Calculated properties

rhombohedral Sc₄S (R3̄m) by r2SCAN (remark: the magnetic order is undecided) → largest atomic magnetic moment 0.54 μB, μ_0M_s 0.00 T, absolute DOS spin polarization at EF 0.00 %, energy by which FM order is favored over the best competing order -4 meV per magnetic atom